First-principles data

With PBEsol, we obtain for orthorhombic Cr<sub>2</sub>NiAu<sub>3</sub>Pd<sub>2</sub> intermetallic in Fmmm a mean separation ⟨d⟩ between nickel and its 12 closest neighbors of 2.754 angstrom.
Calculations on orthorhombic Cr<sub>2</sub>Ni<sub>3</sub>Pt<sub>3</sub> intermetallic in Fmmm with r²SCAN yield a mean separation ⟨d⟩ between nickel and its 12 closest neighbors of 2.646 angstrom.
Calculations on monoclinic Ru<sub>2</sub>CoNi<sub>2</sub> intermetallic in C2/m with PBEsol yield a mean separation ⟨d⟩ between nickel and its 12 closest neighbors of 2.552 angstrom.